DFT results

ZrTiB4 [P6/mmm] by r²SCAN -> volume 9 Å³/atom
Y3SnSe2 [P-3m1] by r²SCAN -> volume 26 Å³/atom
LuMgF5 [P2_1/c] by r²SCAN -> volume 12 Å³/atom
RbCrV3O8 [Cm] by r2SCAN+U -> volume 11 Å³/atom
BiPdSbO6 [P312] by vdW-DF-cx -> volume 13 Å³/atom
PbLuMn2Te8 [Amm2] by r2SCAN+rVV10 -> volume 32 Å³/atom
norbergite-type Al3BO6 by r²SCAN -> volume 8 Å³/atom
Ti2In5 [P4/mbm] by r²SCAN -> volume 22 Å³/atom